Computed values

Formula; Case; Method; Remark; Energy change on adsorption of the intact molecule (negative if bound) [eV]
clean ruthenium (0001) surface; "tricarbonyl(2,3-dimethylbutadiene)ruthenium adsorbed on a full inhibitor layer of aniline (bound by aniline → C6H6N* + ½ H2; 1.9 per nm²), 1.57 nm² periodic slab model"; rev-vdW-DF2//r2SCAN+rVV10; "not checked against measurements; it binds more strongly between the inhibitors"; -0.71